First-principles data

r2SCAN+rVV10 run on fluorinated bixbyite In2O3(111), with 3.4 bridging F per nm², etch step *InF + HF(g) → *InF-F + H (on 1 O) (HF splitting its H-F bond), at a site with one In that starts bonded to O at 2.15, O at 2.16, O at 2.20, O at 2.25, O at 2.27 and F at 2.28 Å, 1.78 nm² cell finished: zero-point correction to the adsorption energy before reaction = 0.05 eV, zero-point correction to the reaction energy (from the separated reactants to the product) = 0.11 eV
HSE06 hybrid DFT run on monoclinic zirconium oxide (space group P2_1/c), Cl_O–La_Zr center, charge +1, spin 1/2, on the O site with 3 Zr at a mean 2.09 Å, about C1 symmetry, nucleus: O with 4 Zr at 2.17 to 2.28 Å, 2.8 Å from the atom with the most spin (remark: this charge is never the stable one) finished: principal ¹⁷O hyperfine value (smallest in size) = -1.00 MHz, principal ¹⁷O hyperfine value (middle in size) = -1.06 MHz, principal ¹⁷O hyperfine value (largest in size) = -13.7 MHz, core-polarization part of the isotropic ¹⁷O hyperfine coupling = 3.30 MHz
ωB97M-V//r2SCAN+rVV10 run on (10-10) LaCl3 surface, reaction La* + 3 Cl* + 2 THF(g) → La vacancy + LaCl3(THF)2(g) at a top La atom (originally bonded to 8 Cl), 1.96 nm² surface cell (remark: not checked against measurements) finished: overall reaction energy per atom removed = 2.90 eV
HSE06 on r2SCAN+rVV10 geometries run on polar orthorhombic (Pca21) Hf0.5Zr0.5O2 with La on 12.5% of the cation sites and W on 6.25% of the cation sites, stress-free, one quasi-random Hf13Zr13La4W2O64 cell, lowest unconstrained path found for polarization reversal in 32 formula units (remark: not checked against measurements; the path passes a structure below both polar states) finished: switching barrier = 2.0 meV per formula unit